Simulation summary

Within LAK on r²SCAN geometries, an H atom (neighbours In at 1.79 Å (which has 5 O), Zn at 1.96 Å (3 O); nearest O at 2.50 and 2.74 Å) at an O vacancy holding one H (charge 0; as H on metal; the missing O was bonded to 2 In and 1 Ga; nearest metals Ga at 1.9 Å, In at 2.3 Å, Zn at 2.7 Å, In at 2.7 Å and In at 3.6 Å) in amorphous InGaZnO4 (cooled at 270 K/ps) (remark: a learned potential made the glass; it may ionize in a larger cell; this form is never the stable one in HSE06) is found to have a net s spin on the atom (in its PAW sphere) of 0.014 electrons.